When a neutral tellurium monovacancy (V_Te) (site 2 of 2) in Y₈PtGe₃Te₄ (#166) (32-atom cell) is calculated with r²SCAN, the average outward displacement of the defect's nearest neighbors is -0.007 Å and the maximum host-atom displacement is 0.039 Å.
We ran r²SCAN on a neutral rubidium monovacancy (V_Rb) (site 2 of 3) in Rb₃KCu₂P₂ (#6) (32-atom cell) and found that its average outward displacement of the defect's nearest neighbors is -0.084 Å and its maximum host-atom displacement is 0.666 Å.
When a neutral niobium monovacancy (V_Nb) in Nb₂Cr₃Si (#194) (36-atom cell) is calculated with r²SCAN, the average outward displacement of the defect's nearest neighbors is -0.016 Å and the maximum host-atom displacement is 0.097 Å.
We ran r²SCAN on a neutral Pd-on-Nb antisite in NbCr2Pd9 (P4/mmm) (48-atom cell) and found that its average outward displacement of the defect's nearest neighbors is 0.037 Å and its maximum host-atom displacement is 0.050 Å.